Calculated properties

When Si_Ge (q = 0) (next to 3 Si and 1 Sn) in SnSi₂Ge₃ (P3m1, trigonal) (supercell size: 24 atoms) is calculated with r2SCAN, the near-Fermi-level density of states (DOS, window half-width ≈ 0.4 eV) is 0.058 states/eV per atom.
When vanadium replacing Zr in ordered Hf₀.₇₅Zr₀.₂₅C (Pmmm, orthorhombic) (1/4 substitution) is calculated with r²SCAN+SOC, the near-Fermi-level density of states (DOS, window half-width ≈ 0.4 eV) is 0.168 states/eV per atom.
When Ni_Co in Al₇Co (P6̄m2, hexagonal) (1/4 substitution) is calculated with r2SCAN, the near-Fermi-level density of states (DOS, window half-width ≈ 0.4 eV) is 0.390 states/eV per atom, the spin polarization near the Fermi level is -4.10 %, the total spin moment per cell is 2.181 μB and the maximum spin magnetic moment on a single atom is 0.816 μB.
We ran PBE on Vac_Pt (q = 0) in Pt₂HfSe₆ (P3̄m1, trigonal) (supercell size: 36 atoms) and found that its near-Fermi-level density of states (DOS, window half-width ≈ 0.4 eV) is 0.237 states/eV per atom.
When Hᵢ (q = 0) in hcp Cu (supercell size: 36 atoms) is calculated with RPBE+D3, the near-Fermi-level density of states (DOS, window half-width ≈ 0.4 eV) is 0.310 states/eV per atom.
When a neutral S vacancy in MnS2 (Pa-3) (24-atom cell) is calculated with SCAN, the near-Fermi-level density of states (DOS, window half-width ≈ 0.4 eV) is 0.402 states/eV per atom, the spin polarization near the Fermi level is -59.08 %, the total spin moment per cell is 14.08 μB and the maximum spin magnetic moment on a single atom is 2.819 μB.
When Ge_Sb in CuSrSb (P6₃/mmc, hexagonal) (1/8 substitution) is calculated with r2SCAN, the near-Fermi-level density of states (DOS, window half-width ≈ 0.4 eV) is 0.126 states/eV per atom.
We ran r2SCAN on Vac_Si (q = 0) (next to 2 Si, 4 Ti and 2 Zr) in ordered Zr₀.₂₅Ti₀.₇₅Si₂ (Amm2, orthorhombic) (supercell size: 36 atoms) and found that its near-Fermi-level density of states (DOS, window half-width ≈ 0.4 eV) is 0.286 states/eV per atom.
When Si7C6Ge (Cm) is calculated with WC, the near-Fermi-level density of states (DOS, window half-width ≈ 0.4 eV) is 0.071 states/eV per atom.
When Zr substituting for Ti in TiTaSi4 (C2) (1 in 5) is calculated with r2SCAN, the near-Fermi-level density of states (DOS, window half-width ≈ 0.4 eV) is 0.390 states/eV per atom.
We ran PBEsol on Ga substituting for Zn in Hf2CuZnSi4 (P-4m2) (1 in 4) and found that its near-Fermi-level density of states (DOS, window half-width ≈ 0.4 eV) is 0.186 states/eV per atom.
When Ir₃V (I4/mmm, tetragonal) is calculated with AM05, the near-Fermi-level density of states (DOS, window half-width ≈ 0.4 eV) is 0.805 states/eV per atom.